Relaxed structures from a DFT study of C on Si's site next to Cl on C's site in SiC (P63mc); 4H polytype, on the hexagonal site of Si and the quasi-cubic site of C

They can include metastable forms, forms that only their symmetry keeps from distorting, and reference structures, such as a clean host or a free molecule. Many lattices were held, and may come from another functional. Learned potentials proposed many of the starting structures, and made any amorphous part.

A supercell with the defect (80 C, 1 Cl and 79 Si atoms, charge +2, net moment 1 μB), relaxed in HSE06:
160
Lattice="-6.1558 10.6622 0 7.6948 -2.6655 -10.0772 -12.3116 -5.3311 0" pbc="T T T"
Si -0.016 -5.347 -10.067
Si -7.699 -2.649 -10.073
Si -4.621 2.652 -10.075
Si 1.539 2.684 -10.069
Si -9.207 0.045 -10.026
Si -7.718 2.619 -10.024
C -6.191 -5.296 -8.198
C -3.071 -5.322 -8.193
C -4.613 -2.667 -8.192
C -1.534 -2.657 -8.193
C 1.506 -2.671 -8.189
C 4.565 -2.653 -8.197
C -7.705 -2.643 -8.186
C -6.13 -0.012 -8.192
C -3.067 -0.003 -8.192
C 0.007 0.021 -8.191
C 3.067 0.011 -8.185
Cl -10.79 2.678 -8.228
C -4.619 2.653 -8.187
C -1.54 2.659 -8.194
C 1.557 2.723 -8.178
C -6.195 5.285 -8.176
C -3.095 5.327 -8.185
C -0.012 5.325 -8.194
C -9.156 0.17 -8.083
C -7.798 2.515 -8.081
Si -0.024 -3.578 -7.554
Si -6.177 -3.504 -7.553
Si -3.062 -3.519 -7.555
Si -4.601 -0.891 -7.56
Si -1.529 -0.877 -7.559
Si 1.526 -0.885 -7.557
Si -3.079 1.767 -7.558
Si 0.011 1.799 -7.556
Si 3.074 1.795 -7.552
Si -4.634 4.423 -7.552
Si -1.57 4.412 -7.556
Si -3.141 7.101 -7.555
Si -4.637 -5.897 -7.465
Si -7.662 -0.874 -7.534
Si 4.589 -0.871 -7.543
Si -6.138 1.742 -7.535
Si -7.729 4.373 -7.518
Si 1.577 4.508 -7.523
Si -0.292 6.967 -7.467
C -8.73 1.486 -7.359
C -9.122 1.713 -5.862
C -7.697 -6.22 -5.657
C -9.232 -3.552 -5.658
C -6.154 -3.56 -5.66
C -3.076 -3.556 -5.663
C -7.671 -0.912 -5.65
C -4.611 -0.897 -5.666
C -1.535 -0.887 -5.661
C 1.535 -0.888 -5.659
C -12.328 1.769 -5.665
C -6.125 1.764 -5.651
C -3.071 1.774 -5.664
C 0.003 1.783 -5.659
C -4.619 4.438 -5.658
C -1.543 4.445 -5.664
C -10.772 4.458 -5.661
C -6.161 7.102 -5.661
C -3.084 7.108 -5.664
C -10.769 -0.878 -5.647
C -7.697 4.433 -5.641
Si -9.202 -0.018 -5.052
Si -10.722 2.637 -5.138
Si -6.174 -5.323 -5.014
Si -10.769 -2.661 -5.043
Si -7.689 -2.676 -5.024
Si -4.615 -2.665 -5.034
Si -1.537 -2.664 -5.043
Si -6.142 -0.009 -5.027
Si -3.08 -0.002 -5.049
Si -0.001 0.005 -5.044
Si 3.072 0.004 -5.042
Si -7.66 2.648 -5.05
Si -4.603 2.662 -5.032
Si -1.54 2.668 -5.047
Si -9.212 5.34 -5.016
Si -6.152 5.33 -5.029
Si -3.087 5.331 -5.033
Si -0.001 5.312 -5.021
Si -4.624 7.996 -5.043
Si -1.559 8.007 -5.02
C -9.23 -5.337 -3.153
C -10.77 -2.657 -3.154
C -9.224 0.004 -3.163
C -3.092 -0.003 -3.159
C -10.746 2.648 -3.224
C -7.693 2.657 -3.162
C -1.545 2.681 -3.159
C -7.702 7.992 -3.153
C -4.613 7.996 -3.154
C -7.695 -2.68 -3.134
C -4.62 -2.67 -3.146
C -12.314 0.001 -3.147
C -6.155 -0.009 -3.141
C -0.005 0.005 -3.127
C -13.85 2.663 -3.146
C -4.616 2.666 -3.144
C -12.314 5.328 -3.137
C -9.236 5.33 -3.142
C -6.153 5.336 -3.138
C -3.084 5.338 -3.141
Si -10.744 -4.426 -2.556
Si -1.578 0.911 -2.571
Si -6.156 8.856 -2.557
Si -7.702 -4.453 -2.494
Si -12.312 -1.774 -2.526
Si -9.226 -1.773 -2.524
Si -6.159 -1.783 -2.51
Si -3.085 -1.778 -2.527
Si -13.853 0.887 -2.516
Si -10.763 0.886 -2.539
Si -7.689 0.888 -2.522
Si -4.626 0.891 -2.52
Si -12.294 3.542 -2.543
Si -9.226 3.546 -2.537
Si -15.388 3.554 -2.517
Si -6.155 3.557 -2.52
Si -3.087 3.564 -2.519
Si -10.774 6.219 -2.513
Si -7.695 6.217 -2.516
Si -4.618 6.231 -2.501
C -1.584 0.915 -0.659
C -10.76 -4.434 -0.638
C -12.315 -1.774 -0.628
C -9.237 -1.776 -0.624
C -6.17 -1.786 -0.612
C -13.85 0.888 -0.623
C -10.77 0.891 -0.638
C -7.696 0.894 -0.626
C -4.631 0.893 -0.621
C -12.299 3.545 -0.641
C -15.381 3.55 -0.623
C -9.234 3.553 -0.638
C -6.157 3.57 -0.62
C -3.089 3.569 -0.621
C -13.879 6.197 -0.583
C -10.781 6.218 -0.62
C -7.699 6.227 -0.62
C -4.619 6.259 -0.586
C -9.245 8.887 -0.625
C -6.159 8.874 -0.638
Si -0.024 0.015 -0.417
Si -10.778 -2.649 -0.016
Si -12.309 0.008 -0.009
Si -9.234 0.006 -0.009
Si -6.173 -0.004 -0.004
Si -3.111 -0.005 -0.021
Si -13.835 2.659 -0.004
Si -10.766 2.663 -0.008
Si -7.695 2.673 -0.006
Si -4.628 2.673 -0.001
Si -1.552 2.696 -0.021
Si -9.241 5.326 -0.009
Si -10.79 7.989 -0.001
Si -7.718 7.995 -0.016
